formula  symmetry  case  functional  remark  result
CaAuLi  Imm2  at 3 GPa  HSE  -  mean density of states in a window of roughly ±0.2 eV centred on E_F 0.383 states/eV per atom
zinc-blende MgTe  -  +2.4% [001] uniaxial strain  PET-OMat-S (machine-learned potential)  -  energy difference ΔE with respect to the unstrained lattice 1.032 meV per atom; σ (uniaxial, tension positive) 0.467 GPa
WNb2Mo3  P4/mmm, #123  -  GGA-PBEsol  without LO-TO splitting  highest optical phonon frequency at Γ 264 cm^-1
Ta3W2Rh  P4/mmm, #123  -  GGA-PBEsol  -  mean density of states in a window of roughly ±0.4 eV centred on E_F 0.674 states/eV per atom; frequency of the highest optical mode at Γ in the computed cell 202.5 cm^-1
Mo2IrNi  P4/mmm, #123  -  HSE  doubtful: it includes the strain energy of another functional's geometry  E_f -0.10 eV per atom
CaIrSi3  I4mm  -  PBEsol+U+SOC  -  mean density of states in a window of roughly ±0.2 eV centred on E_F 0.384 states/eV per atom
Cu2O3  Fdd2  on the lattice of Ag2O3  PBEsol0  -  computed E_gap 1.96 eV
AgTaF6  P4_2/mcm, #132  -  BLYP  doubtful: it includes the strain energy of another functional's geometry  E_f -2.81 eV per atom
NbAuLi  Cmme  at 6 GPa  r²SCAN  -  longest Nb–neighbour distance in the first coordination sphere 3.008 Å; relative volume variation -9.099 %
HfZr2AlC4  Pmmm, #47  -  GGA-PBEsol  -  incompressibility 218 GPa
Ta4Mn  P-1, #2  -  AM05  -  mean density of states in a window of roughly ±0.4 eV centred on E_F 0.840 states/eV per atom
FeScF6  R-3, #148  lattice parameters set to FeAuF6 values  r2SCAN+rVV10  -  net magnetization 0.62 μB/atom